DFT-HSE06 run on Li3ClF6 in Cm, no. 8 finished: volume = 11.5 Å³ per atom
DFT-r2SCAN run on Y4NiCu3Si4 in Pmm2, no. 25 finished: energy width of the hyperbolic regime = 0.00 eV, metric chroma (C*) = 27, CIE L* = 76, a* value = 3, yellowness (b*) = 27, smallest principal plasma frequency ħω_p = 3.28 eV
r2SCAN+D4 run on 2H-WSe2 finished: DOS effective mass of electrons m_de = 1.72 m_0, minimum CB to CB+1 separation ΔE_min around the CBM = 0.58 eV, m*_e along the lightest axis = 0.50 m_0, electron effective mass in the heaviest direction = 0.55 m_0, energy separation to the next conduction band at the CBM = 0.80 eV, hole density-of-states effective mass = 0.84 m_0
DFT-HSE06 run on Cd4Al6O12Se in I-43m finished: calculated smallest direct band-gap energy E_g,dir = 4.11 eV
DFT-r2SCAN run on Sc6OsBi2 in P-62m, no. 189 finished: formation energy = -0.61 eV per atom
DFT-HSE06 run on CrO2F2 in P-421m, no. 113 finished: calculated smallest direct band-gap energy E_g,dir = 4.43 eV
r2SCAN+rVV10 run on TlPb2BiTe4 in C2/m, no. 12 finished: net spin moment = 0.00 Bohr magnetons per atom
phonons alone in r2SCAN, at 300 K run on TlCu4S3 in P4/mmm, no. 123 finished: electron MFP at 300 K from r²SCAN = 3.1 nm